Calculated properties

PBE predicts that ordered Zr3Si0.5Ge0.5O8 [C2] has an average Si-site bond length (4 nearest neighbors) of 1.679 Å.
r2SCAN gives Si5Ge7 [C2] an average Si-site bond length (4 nearest neighbors) of 2.415 Å.
PBEsol predicts that SnSi2O6 [C2] has an average Si-site bond length (4 nearest neighbors) of 1.627 Å.
PBEsol gives Y2HfSiO7 [Cm] an average Si-site bond length (4 nearest neighbors) of 1.659 Å.
r2SCAN gives ordered Si0.375Ge0.625 [Pm] an average Si-site bond length (4 nearest neighbors) of 2.398 Å.